First-principles data

Calculations on Sc substituting for Al paired with an N vacancy at the 180° domain wall on (11-20) in wurtzite AlN (armchair IDB, pair at (0.333, 0.667, 0) and (-0.333, 0.333, 0) of nonpolar parent cell, total charge +1, DW area 107 Å²/pair, moving DW kept flat) with HSE06 on r2SCAN+rVV10 geometries (remark: not checked against measurements; uncorrected for its images' field, which can attract the wall) yield an overall migration barrier of the domain wall past the defect in the easier direction of 2.304 eV and an overall migration barrier of the domain wall past the defect in the harder direction of 2.343 eV.